Computed values

1. MgCd₃SeTe₃ [P3m1]: hybrid DFT (HSE06) computed band gap 1.4 eV
2. SrClI [C2/m]: DSH computed band gap 6.7 eV
3. GaAl₃PAs₃ [P3m1]: hybrid DFT (HSE06) computed band gap 2.1 eV
4. HgGa2S2Se2 [P1]: HSE03 computed band gap 2.0 eV
5. TiCo₂Sn [P4/mmm], +1% biaxial (001) strain at constant perpendicular cell length: mBEEF computed band gap 0.0 eV
6. B3P2As [Pmm2], at 4 GPa: GW (G0W0@PBE) computed band gap 1.7 eV
7. CrAsSiO [Pmmn], spins parallel: hybrid DFT (HSE06) computed band gap 0.0 eV
8. La₂In₂SeS₅ [Cm]: B1WC computed band gap 1.2 eV
9. CsAuSe₂ [P4/mbm]: HSE12 computed band gap 2.1 eV
10. C₆H₁₂N₂S₄ [P1̄], under an applied pressure of 1 GPa: HSE06+D3(BJ) computed band gap 1.2 eV
11. CoPd₅ [R32], -3% equibiaxial strain in (0001): DFT (PBEsol) computed band gap 0.0 eV
12. Nb₂Sn₃S₁₀ [C2/m], [010]–[100] shear strain: +4.5%: HSE06+D3(BJ) (remark: doubtful: the cells may differ in a second way, such as a distortion that only some of them made, so their differences needn't come from the stated change) computed band gap 0.8 eV
13. FeSb₂O₆ [P4₂/mnm]: PBEsol+DMFT computed band gap 0.0 eV
14. AgAu₅In₄Sb₄ [P1̄], under an applied pressure of 3 GPa: DFT (PBEsol) computed band gap 0.0 eV
15. AuCoO₂ [P6₃/mmc], -0.75% axial strain in the [0001] direction: HISS+SOC computed band gap 1.7 eV
16. Bi₂Sn₃Sb₆ [R3m], under an applied pressure of 2 GPa: SCAN computed band gap 0.0 eV
17. TaS₂ [R3̄m], -3% axial strain in the [112̄0] direction: HSE03 computed band gap 0.0 eV
18. CsRbPtH₄ [I4̄m2], +2% [100] uniaxial strain, lateral dimensions fixed: optB88-vdW computed band gap 2.3 eV
19. hexagonal Gd₂O₃: DD-r2SCANH (remark: doubtful: the k-points may have missed a band edge, or a crossing of bands) computed band gap 6.1 eV; vs measured: Gd2O3 (bixbyite, Ia-3): band gap 5.3 eV
20. SnTeS₄ [P2/m]: DFT-LDA computed band gap 0.6 eV
21. γ-Ca₂SiO₄: DFT (PBEsol) computed band gap 4.2 eV
22. Ca₃CuN₂O [P4/mmm], +3% [001] uniaxial strain, lateral dimensions fixed: hybrid DFT (HSE06) computed band gap 0.0 eV
23. Cd₈SSe₂Te₅ [Pmm2]: hybrid DFT (HSE06) computed band gap 1.2 eV
24. NiCo₄ [I4/mmm], lattice fixed to that of NiCu₄: MS0 computed band gap 0.0 eV
25. RuSi₃O₈ [Immm]: MS2 computed band gap 0.4 eV
26. C₆H₆N₂O₂Se [P1̄]: M05-2X computed band gap 6.1 eV
27. KHgBr₃ [Pm3̄m]: HSE12s computed band gap 0.0 eV
28. C₁₂H₁₀N₂Te₂ [P1], under an applied pressure of 1.5 GPa: HSE06+D3(BJ) computed band gap 2.3 eV
29. VIn₂AlO₆ [R3]: DFT (r2SCAN) computed band gap 0.6 eV
30. alpha-Ta5Si3 [I4/mcm]: DFT (r2SCAN) computed band gap 0.0 eV; vs measured: band gap 0 eV (metallic, no gap)
31. Li14MnCuO9 [P3], +3% biaxial strain in the (0001) plane, other dimensions held: hybrid DFT (HSE06) (remark: doubtful) computed band gap 1.0 eV
32. NiAuAl₄ [P3m1]: hybrid DFT (HSE06) computed band gap 0.0 eV